| compound | system | theory | remark | result |
|---|---|---|---|---|
| Rh(CH$_{2}$CHCH$_{2}$)$_{3}$* dissociation into Rh(CH$_{2}$CHCH$_{2}$)$_{2}$* and CH$_{2}$CHCH$_{2}$* on the Al/Rh-terminated RhAl(110) surface | - | harmonic transition-state theory on optB88-vdW//rev-vdW-DF2 | the same calculation in rev-vdW-DF2 missed its lab check on barriers; only an estimate, as no saddle converged | 200 °C forward rate constant, log10(k/s⁻¹) 5.4; 300 °C forward rate constant, log10(k/s⁻¹) 6.7; 400 °C forward rate constant, log10(k/s⁻¹) 7.6; common logarithm of the rate constant of the back reaction in s⁻¹ per site, at 300 °C and unit coverages -12.6; log10 of the reactive uptake coefficient per gas-surface collision at T = 300 °C -3.8 |
| surface reaction cyclo[CH(O)CHCHCHCH](ads) → Cp(ads) + O(ads) on Ru(0001) | - | harmonic transition-state theory on RPBE//rev-vdW-DF2 | - | 200 °C forward rate constant, log10(k/s⁻¹) 9.1; 300 °C forward rate constant, log10(k/s⁻¹) 9.8; 400 °C forward rate constant, log10(k/s⁻¹) 10.3; common logarithm of the rate constant of the back reaction in s⁻¹ per site, at 300 °C and unit coverages -3.2 |
| surface reaction MoO$_{2}$(NH$_{3}$)Cl(ads) → MoO$_{2}$(NH$_{3}$)(ads) + Cl(ads) on the Mo/N-terminated (001) plane of β-Mo$_{2}$N | - | harmonic transition-state theory on RPBE//rev-vdW-DF2 | the barrier may be too low, as DFT didn't follow the whole path | 200 °C forward rate constant, log10(k/s⁻¹) 8.2; 300 °C forward rate constant, log10(k/s⁻¹) 9.0; 400 °C forward rate constant, log10(k/s⁻¹) 9.6; common logarithm of the rate constant of the back reaction in s⁻¹ per site, at 300 °C and unit coverages 5.6 |
| the reaction SiH3Cl* → SiH3* + Cl* on Si-terminated C54-TiSi2(111) precovered with 10.3 Cl per nm² | 1.36 nm² cell | harmonic transition-state theory on r2SCAN+rVV10//rev-vdW-DF2 | the same calculation in rev-vdW-DF2 missed its lab check on clean surfaces' barriers; the surface itself rearranges; the layer rearranges into a lower form than its reference; the layer has a lower arrangement that the search missed; the barrier may be too high, as the path starts above the reactants' lowest state; counts from the reactant's rearranged layer; the top may be too high, as its layer is in a higher form than the reactant's; may include a further rebuilding of the surface | 200 °C forward rate constant, log10(k/s⁻¹) -15.4; 300 °C forward rate constant, log10(k/s⁻¹) -10.9; 400 °C forward rate constant, log10(k/s⁻¹) -7.8; common logarithm of the rate constant of the back reaction in s⁻¹ per site, at 300 °C and unit coverages -3.3 |
| cleavage of oxygen from surface-bound CH$_{2}$C(CH)O, with CH$_{2}$CCH and O both staying adsorbed, on NiSi$_{2}$(111) terminated by silicon | - | harmonic transition-state theory on optB88-vdW//rev-vdW-DF2 | the same calculation in rev-vdW-DF2 missed its lab check on barriers | 200 °C forward rate constant, log10(k/s⁻¹) 2.6; 300 °C forward rate constant, log10(k/s⁻¹) 4.5; 400 °C forward rate constant, log10(k/s⁻¹) 6.0; common logarithm of the rate constant of the back reaction in s⁻¹ per site, at 300 °C and unit coverages 6.4 |
| NHNH(a) → NHN(a) + H(a) on the Pt(111) facet | - | harmonic transition-state theory on r2SCAN+rVV10//rev-vdW-DF2 | the same calculation in rev-vdW-DF2 missed its lab check on barriers | 200 °C forward rate constant, log10(k/s⁻¹) 6.4; 300 °C forward rate constant, log10(k/s⁻¹) 7.6; 400 °C forward rate constant, log10(k/s⁻¹) 8.5; common logarithm of the rate constant of the back reaction in s⁻¹ per site, at 300 °C and unit coverages 3.9; log10 of the reactive uptake coefficient per gas-surface collision at T = 300 °C 0.0 |
| CFO(a) → CO(a) + F(a) on the Co(0001) facet | - | harmonic transition-state theory on rev-vdW-DF2 | this method missed its lab check on barriers | 200 °C forward rate constant, log10(k/s⁻¹) 10.8; 300 °C forward rate constant, log10(k/s⁻¹) 11.2; 400 °C forward rate constant, log10(k/s⁻¹) 11.5; common logarithm of the rate constant of the back reaction in s⁻¹ per site, at 300 °C and unit coverages -1.3 |
| the reaction N2O* → NO* + N* on Rh(111) | - | harmonic transition-state theory on optB88-vdW//rev-vdW-DF2 | the same calculation in rev-vdW-DF2 missed its lab check on barriers | 200 °C forward rate constant, log10(k/s⁻¹) 10.8; 300 °C forward rate constant, log10(k/s⁻¹) 11.1; 400 °C forward rate constant, log10(k/s⁻¹) 11.3; common logarithm of the rate constant of the back reaction in s⁻¹ per site, at 300 °C and unit coverages -4.9; log10 of the reactive uptake coefficient per gas-surface collision at T = 300 °C -0.5 |